We ran r2SCAN ΔSCF on an In atom (with a share of the trapped electrons; neighbours O at 2.16, 2.19, 2.24 and 2.24 Å; nearest metal In at 3.16 Å; 1.96 Å from the defect) at an O vacancy holding one H (charge -1; as H on metal; the missing O was bonded to 3 In and 1 Zn; nearest metals In at 2.0 Å, In at 2.0 Å, Zn at 2.3 Å, In at 2.7 Å and Zn at 3.2 Å) in amorphous InGaZnO_x (In/Ga/Zn molar ratio 4/2/3) (remark: not checked against measurements; a learned potential made the glass; it may ionize in a larger cell; metals trap two of the electrons, and in HSE06 such forms are almost never as stable as charge +1; without the cell's charged background, about 0.2 eV higher per unit of positive charge) and found that its core-level In 3d binding-energy shift (relative to its element's mean in the defect-free film) is -0.84 eV. When an In atom (neighbours O at 2.11, 2.11, 2.12, 2.18 and 2.19 Å; nearest metal In at 3.24 Å; 2.35 Å from the defect) at an O vacancy (charge +2; the missing O was bonded to 3 In; nearest metals In at 2.2 Å, In at 2.3 Å, In at 2.4 Å, In at 3.1 Å and In at 3.2 Å) in amorphous In2O3 (a-In2O3) is calculated with HSE06 ΔSCF on r2SCAN geometries (remark: not checked against measurements; a learned potential made the glass; without the cell's charged background, about 0.2 eV higher per unit of positive charge), the core-level In 3d binding-energy shift (relative to its element's mean in the defect-free film) is 0.37 eV. We ran HSE06 ΔSCF on r2SCAN geometries on an In atom (neighbours O at 2.08, 2.09, 2.11, 2.19 and 2.21 Å; nearest metal Zn at 2.94 Å) in amorphous InGaZnO_x (In/Ga/Zn molar ratio 2/1/3) (defect-free, melt-quenched sample 7) (remark: not checked against measurements; a learned potential made the glass) and found that its core-level In 3d binding-energy shift (relative to its element's mean in the defect-free film) is -0.34 eV. When an In atom (with a share of the trapped electrons; neighbours O at 2.19, 2.23, 2.28, 2.35 and 2.39 Å; nearest metal Zn at 2.67 Å; 1.93 Å from the defect) at an O vacancy holding one H (charge -1; as H on metal; the missing O was bonded to 2 In and 2 Zn; nearest metals Zn at 1.9 Å, In at 1.9 Å, Zn at 2.1 Å, In at 2.4 Å and Zn at 2.7 Å) in amorphous indium-zinc oxide (1:3 In:Zn) is calculated with HSE06 ΔSCF on r2SCAN geometries (remark: not checked against measurements; a learned potential made the glass; it may ionize in a larger cell; metals trap two of the electrons, and in HSE06 such forms are almost never as stable as charge +1; without the cell's charged background, about 0.2 eV higher per unit of positive charge), the core-level In 3d binding-energy shift (relative to its element's mean in the defect-free film) is -0.50 eV. We ran r2SCAN ΔSCF on an In atom (with a share of the trapped electrons; neighbours O at 2.17, 2.18, 2.30 and 2.35 Å; nearest metal In at 2.87 Å; 4.0 Å from the defect) at interstitial H (charge -1; as a hydroxyl; nearest metals Ga at 2.4 Å, Ga at 2.4 Å, In at 3.0 Å, In at 3.0 Å and Zn at 3.3 Å) in amorphous In-Ga-Zn oxide (In:Ga:Zn = 3:1:1) (remark: not checked against measurements; a learned potential made the glass; metals trap two of the electrons, and in HSE06 such forms are almost never as stable as charge +1; includes a lasting rearrangement of the glass; without the cell's charged background, about 0.2 eV higher per unit of positive charge) and found that its core-level In 3d binding-energy shift (relative to its element's mean in the defect-free film) is -0.09 eV. We ran r2SCAN ΔSCF on an In atom (with a share of the trapped electrons; neighbours O at 2.10, 2.14, 2.25, 2.34 and 2.59 Å; nearest metal Ga at 2.91 Å; 1.86 Å from the defect) at an O vacancy with one H 2.6 Å away (charge -1; as H on metal; the missing O was bonded to 1 In and 2 Ga; the metals nearest to the vacant site are Ga at 1.4 Å, In at 1.9 Å, Ga at 2.1 Å, Zn at 3.1 Å and Ga at 3.4 Å) in amorphous In-Ga-Zn oxide (In:Ga:Zn = 1:4:1) (remark: not checked against measurements; a learned potential made the glass; metals trap two of the electrons, and in HSE06 such forms are almost never as stable as charge +1; without the cell's charged background, about 0.2 eV higher per unit of positive charge) and found that its core-level In 3d binding-energy shift (relative to its element's mean in the defect-free film) is -0.45 eV. We ran r2SCAN ΔSCF on an In atom (with a share of the trapped electrons; neighbours O at 2.10, 2.17, 2.21 and 2.33 Å; H at 1.93 Å; nearest metal In at 2.98 Å; 1.68 Å from the defect) at an O vacancy holding one H (charge -1; as H on metal; the missing O was bonded to 3 In; nearest metals In at 1.7 Å, In at 1.8 Å, In at 2.2 Å, Zn at 3.1 Å and In at 3.2 Å) in amorphous InGaZnO4 (a-InGaZnO4) (remark: not checked against measurements; a learned potential made the glass; it may ionize in a larger cell; metals trap two of the electrons, and in HSE06 such forms are almost never as stable as charge +1; without the cell's charged background, about 0.2 eV higher per unit of positive charge) and found that its core-level In 3d binding-energy shift (relative to its element's mean in the defect-free film) is -0.67 eV. When an In atom (neighbours O at 2.04, 2.06, 2.18, 2.19 and 2.22 Å; nearest metal Zn at 3.12 Å; 2.68 Å from the defect) at interstitial H (charge +1; as a hydroxyl; nearest metals Zn at 2.5 Å, In at 2.7 Å, Zn at 2.7 Å, In at 2.8 Å and In at 3.5 Å) in amorphous InGaZnO_x (In/Ga/Zn molar ratio 2/1/2) is calculated with LAK ΔSCF on r2SCAN geometries (remark: not checked against measurements; a learned potential made the glass; includes a lasting rearrangement of the glass; without the cell's charged background, about 0.2 eV higher per unit of positive charge), the core-level In 3d binding-energy shift (relative to its element's mean in the defect-free film) is 0.40 eV. We ran HSE06 ΔSCF on r2SCAN geometries on an In atom (with a share of the trapped electrons; neighbours O at 2.18, 2.24 and 2.31 Å; nearest metal Ga at 3.09 Å; 2.82 Å from the defect) at interstitial H (charge -1; as a hydroxyl; nearest metals Ga at 2.3 Å, In at 2.4 Å, In at 2.5 Å, In at 2.7 Å and In at 2.8 Å) in amorphous indium-gallium oxide (2:1 In:Ga) (remark: not checked against measurements; a learned potential made the glass; it may ionize in a larger cell; metals trap two of the electrons, and in HSE06 such forms are almost never as stable as charge +1; without the cell's charged background, about 0.2 eV higher per unit of positive charge) and found that its core-level In 3d binding-energy shift (relative to its element's mean in the defect-free film) is -0.84 eV. When an In atom (neighbours O at 2.05, 2.07 and 2.18 Å; H at 1.86 and 1.88 Å; nearest metal In at 3.27 Å; 1.78 Å from the defect) at an O vacancy holding two H (charge 0; as two H on metals; the missing O was bonded to 3 In; nearest metals In at 1.8 Å, In at 2.2 Å, In at 2.3 Å, In at 3.1 Å and In at 3.3 Å) in amorphous indium-zinc oxide (5:1 In:Zn) is calculated with r2SCAN ΔSCF (remark: not checked against measurements; a learned potential made the glass; includes a lasting rearrangement of the glass), the core-level In 3d binding-energy shift (relative to its element's mean in the defect-free film) is -0.03 eV. We ran r2SCAN ΔSCF on an In atom (with a share of the trapped electrons; neighbours O at 2.23, 2.23 and 2.33 Å; nearest metal Zn at 2.84 Å; 2.91 Å from the defect) at interstitial H (charge -1; as a hydroxyl; nearest metals Ga at 2.3 Å, Ga at 2.4 Å, In at 2.8 Å, In at 2.8 Å and Zn at 2.9 Å) in amorphous In-Ga-Zn oxide (In:Ga:Zn = 1:1:2) (remark: not checked against measurements; a learned potential made the glass; it may ionize in a larger cell; metals trap two of the electrons, and in HSE06 such forms are almost never as stable as charge +1; includes a lasting rearrangement of the glass; without the cell's charged background, about 0.2 eV higher per unit of positive charge) and found that its core-level In 3d binding-energy shift (relative to its element's mean in the defect-free film) is -0.28 eV. We ran LAK ΔSCF on r2SCAN geometries on an In atom (neighbours O at 2.08, 2.11, 2.14, 2.29, 2.38 and 2.53 Å; nearest metal In at 3.15 Å; 2.24 Å from the defect) at an O vacancy (charge +2; the missing O was bonded to 3 In; nearest metals In at 2.0 Å, In at 2.0 Å, In at 2.2 Å, In at 3.4 Å and In at 3.4 Å) in amorphous indium-zinc oxide (2:1 In:Zn) (remark: not checked against measurements; a learned potential made the glass; without the cell's charged background, about 0.2 eV higher per unit of positive charge) and found that its core-level In 3d binding-energy shift (relative to its element's mean in the defect-free film) is -0.12 eV. We ran PBEsol ΔSCF on HSE06 geometries on an In atom (bonded to 4 O at 2.12 to 2.16 Å and 1 S at 2.55 Å; bonded to the added S; 0.7 Å into the amorphous Al2O3 from the interface) at an O vacancy with added S (charge 0; 1.6 Å into the amorphous InGaZnO4 from the interface) in a stack of non-crystalline Al2O3 layer over a non-crystalline InGaZnO4 underlayer (remark: atoms' shifts narrowly missed their lab check; one small model of the interface) and found that its core-level In 3d binding-energy shift (relative to the same atom without the defect) is 0.01 eV, its initial-state part of the In 3d shift (relative to the same atom without the defect) is 0.17 eV and its final-state (screening) part of the In 3d shift (relative to the same atom without the defect) is -0.16 eV. We ran r2SCAN ΔSCF on HSE06 geometries on an In atom (bonded to 5 O at 2.10 to 2.39 Å; 2.5 Å from the defect's centre; 1.1 Å into the bixbyite In2O3 from the interface) at an O vacancy (charge +2; 0.1 Å into the amorphous Al2O3 from the interface) in a stack of a-Al2O3 on bixbyite-type In2O3(001) (remark: atoms' shifts narrowly missed their lab check; one small model of the interface; includes a wider rearrangement of the stack; a final state kept from drawing electrons into an empty level) and found that its core-level In 3d binding-energy shift (relative to the same atom without the defect) is 1.27 eV. We ran LAK ΔSCF on r2SCAN geometries on an In atom (with a share of the trapped electrons; neighbours O at 2.05, 2.09 and 2.23 Å; nearest metal Ga at 2.62 Å; 2.1 Å from the defect) at an O vacancy holding one H (charge -1; as H on metal; the missing O was bonded to 2 In, 1 Ga and 1 Zn; nearest metals Ga at 2.1 Å, In at 2.1 Å, Zn at 2.5 Å, In at 2.5 Å and In at 3.6 Å) in amorphous In-Ga-Zn oxide (In:Ga:Zn = 3:2:1) (remark: not checked against measurements; a learned potential made the glass; metals trap two of the electrons, and in HSE06 such forms are almost never as stable as charge +1; includes a lasting rearrangement of the glass; without the cell's charged background, about 0.2 eV higher per unit of positive charge) and found that its core-level In 3d binding-energy shift (relative to its element's mean in the defect-free film) is -0.14 eV. When an In atom (with a share of the trapped electrons; neighbours O at 2.15, 2.18, 2.24, 2.27 and 2.30 Å; nearest metal In at 2.86 Å; 3.89 Å from the defect) at interstitial H (charge -1; as a hydroxyl; nearest metals Zn at 2.4 Å, In at 2.6 Å, In at 2.7 Å, In at 3.0 Å and In at 3.3 Å) in amorphous In-Ga-Zn oxide (In:Ga:Zn = 4:1:1) is calculated with LAK ΔSCF on r2SCAN geometries (remark: not checked against measurements; a learned potential made the glass; metals trap two of the electrons, and in HSE06 such forms are almost never as stable as charge +1; includes a lasting rearrangement of the glass; without the cell's charged background, about 0.2 eV higher per unit of positive charge), the core-level In 3d binding-energy shift (relative to its element's mean in the defect-free film) is -0.36 eV. We ran r2SCAN ΔSCF on an In atom (neighbours O at 2.07, 2.13, 2.14, 2.16 and 2.26 Å; nearest metal Zn at 3.09 Å; 3.61 Å from the defect) at interstitial H (charge +1; as a hydroxyl; nearest metals In at 2.5 Å, In at 2.6 Å, Zn at 2.6 Å, In at 2.7 Å and Zn at 2.7 Å) in amorphous InGaZnO_x (In/Ga/Zn molar ratio 5/1/3) (remark: not checked against measurements; a learned potential made the glass; without the cell's charged background, about 0.2 eV higher per unit of positive charge) and found that its core-level In 3d binding-energy shift (relative to its element's mean in the defect-free film) is 0.21 eV. We ran HSE06 ΔSCF on r2SCAN geometries on an In atom (with a share of the trapped electrons; neighbours O at 2.11, 2.15 and 2.17 Å; nearest metal Zn at 2.52 Å; 1.65 Å from the defect) at an O vacancy with one H 3.5 Å away (charge -1; as H on metal; the missing O was bonded to 1 In and 3 Zn; the metals nearest to the vacant site are In at 1.6 Å, Zn at 1.9 Å, Zn at 2.6 Å, Zn at 2.6 Å and Zn at 3.0 Å) in amorphous indium-zinc oxide (1:5 In:Zn) (remark: not checked against measurements; a learned potential made the glass; metals trap two of the electrons, and in HSE06 such forms are almost never as stable as charge +1; includes a lasting rearrangement of the glass; without the cell's charged background, about 0.2 eV higher per unit of positive charge) and found that its core-level In 3d binding-energy shift (relative to its element's mean in the defect-free film) is -0.26 eV. When an In atom (with a share of the trapped electrons; neighbours O at 2.09, 2.22, 2.28 and 2.32 Å; nearest metal In at 2.69 Å; 5.01 Å from the defect) at interstitial H (charge -1; as a hydroxyl; nearest metals Ga at 2.4 Å, Ga at 2.6 Å, In at 2.7 Å, Ga at 2.9 Å and In at 2.9 Å) in amorphous indium-gallium oxide (1:2 In:Ga) is calculated with HSE06 ΔSCF on r2SCAN geometries (remark: not checked against measurements; a learned potential made the glass; metals trap two of the electrons, and in HSE06 such forms are almost never as stable as charge +1; includes a lasting rearrangement of the glass; without the cell's charged background, about 0.2 eV higher per unit of positive charge), the core-level In 3d binding-energy shift (relative to its element's mean in the defect-free film) is -0.35 eV. We ran r2SCAN ΔSCF on an In atom occupying a Zn lattice site adjacent to a vacancy on the Se sublattice in zinc blende ZnSe (F-43m) (charge +1, atom: In with 3 Se at 2.83 to 2.84 Å and 3 Zn at 3.55 to 3.62 Å, part of the defect) (remark: such values missed their lab check, which had only other elements) and found that its core-level In 3d binding-energy shift (relative to In on Zn's site at charge +1) is -0.74 eV, its initial-state part of the In 3d shift (relative to In on Zn's site at charge +1) is -0.80 eV and its final-state (screening) part of the In 3d shift (relative to In on Zn's site at charge +1) is 0.06 eV. When an In atom (neighbours O at 2.16, 2.18, 2.21, 2.29, 2.39 and 2.60 Å; H at 1.84 Å; nearest metal In at 3.28 Å; 1.84 Å from the defect) at interstitial H (charge -1; as H on metal; nearest metals In at 1.8 Å, In at 2.1 Å, In at 2.3 Å, In at 2.8 Å and In at 3.5 Å) in amorphous indium-gallium oxide (3:1 In:Ga) is calculated with HSE06 ΔSCF on r2SCAN geometries (remark: not checked against measurements; a learned potential made the glass; usually not the lowest form at this charge; without the cell's charged background, about 0.2 eV higher per unit of positive charge), the core-level In 3d binding-energy shift (relative to its element's mean in the defect-free film) is -0.03 eV. When an In atom (with a share of the trapped electrons; neighbours O at 2.09, 2.16, 2.33 and 2.50 Å; nearest metal In at 2.88 Å; 5.89 Å from the defect) at interstitial H (charge -1; as a hydroxyl; nearest metals In at 2.4 Å, In at 2.7 Å, In at 2.8 Å, Ga at 2.9 Å and In at 3.4 Å) in amorphous InGaZnO_x (In/Ga/Zn molar ratio 10/1/1) is calculated with r2SCAN ΔSCF (remark: not checked against measurements; a learned potential made the glass; the structure isn't a minimum in HSE06; it may ionize in a larger cell; metals trap two of the electrons, and in HSE06 such forms are almost never as stable as charge +1; includes a lasting rearrangement of the glass; without the cell's charged background, about 0.2 eV higher per unit of positive charge), the core-level In 3d binding-energy shift (relative to its element's mean in the defect-free film) is -0.47 eV. We ran PBEsol ΔSCF on HSE06 geometries on an In atom (bonded to 5 O at 2.00 to 2.36 Å; 2.2 Å from the defect's centre; 0.2 Å into the amorphous Al2O3 from the interface) at an O vacancy (charge +2; 1.1 Å into the amorphous In3GaZn2O8 from the interface) in a stack of non-crystalline Al2O3 layer over a non-crystalline In3GaZn2O8 underlayer (remark: atoms' shifts narrowly missed their lab check; one small model of the interface; includes a wider rearrangement of the stack) and found that its core-level In 3d binding-energy shift (relative to the same atom without the defect) is 0.71 eV, its initial-state part of the In 3d shift (relative to the same atom without the defect) is 0.77 eV and its final-state (screening) part of the In 3d shift (relative to the same atom without the defect) is -0.06 eV. When an In atom (neighbours O at 2.09, 2.14, 2.17, 2.23 and 2.46 Å; H at 1.83 Å; nearest metal Zn at 2.80 Å; 1.83 Å from the defect) at an O vacancy holding two H (charge 0; as two H on metals; the missing O was bonded to 3 In and 1 Zn; nearest metals Zn at 1.9 Å, In at 2.1 Å, In at 2.2 Å, In at 2.8 Å and In at 3.0 Å) in amorphous indium-zinc oxide (1:1 In:Zn) is calculated with r2SCAN ΔSCF (remark: not checked against measurements; a learned potential made the glass), the core-level In 3d binding-energy shift (relative to its element's mean in the defect-free film) is -0.20 eV.